Computed values

| Crystal | Space group | Case | Method | Remark | Result |
|---|---|---|---|---|---|
| Ir7Ga | Fm-3m | - | HSE06 hybrid DFT | without LO-TO splitting | highest optical phonon frequency at Γ 220 cm⁻¹ |
| ZrRhAu | I4mm | - | DFT (PBEsol) | - | volume per atom 17.2 Å3/atom |
| Ba2UNiO6 | Fm-3m | - | DFT-LDA | - | magnetic moment 0.20 μB per atom |
| LiCa2RuO6 | I4/m | under uniaxial strain of +1.6% in the [110] direction, other dimensions fixed | HSE06 hybrid DFT | - | magnetic moment 0.10 μB per atom |
| LiAgScAlSe4 | Aem2 | - | DFT (PBEsol) | - | enthalpy of formation -0.93 eV/atom |
| V2CoNi2Si4 | P3m1 | - | PBEsol+DMFT | - | calculated E_gap 0.00 eV |
| NbPd2 | Immm | +1% uniaxial strain along [100] | r2SCAN meta-GGA | - | maximum distance from Pd to its first-shell neighbors 2.860 Å; average strain perpendicular to the loading direction -0.322 % |
| NaSbTe2 | R3m | - | HSE06 hybrid DFT | - | volume per atom 32.0 Å3/atom |
| NaGaBi | C2/m | - | HSE06 hybrid DFT | - | calculated E_gap 0.00 eV |
| MgGeBi2 | P4/mmm | keeping the MgSnBi2 lattice | HSE06 hybrid DFT | doubtful | density of states N(E) averaged over approximately EF ± 0.2 eV 0.460 states/eV per atom; mean carrier speed at the Fermi energy 9.986 10⁵ m/s |
| Hf4CoGa3 | Pmm2 | - | PET-OMat-S (machine-learned potential) | without LO-TO splitting | highest optical phonon frequency at Γ 255 cm⁻¹ |
| C8H26Al2N4 | P-1 | under an applied pressure of 4.5 GPa | GW (G0W0 from r2SCAN) | - | calculated E_gap 6.13 eV |
| ordered In0.4Al0.6P0.8Sb0.2 | Imm2 | - | optB88-vdW | - | volume per atom 25.1 Å3/atom |
| NiCu5Sn2 | Pmm2 | - | HSE06 hybrid DFT | - | density of states N(E) averaged over approximately EF ± 0.2 eV 0.241 states/eV per atom |
| Rb3TaSe3Te | Cmc21 | - | r2SCAN meta-GGA | - | enthalpy of formation -1.25 eV/atom |
| Ti8MnWCo2 | C2/m | - | HSE06 hybrid DFT | - | calculated E_gap 0.00 eV |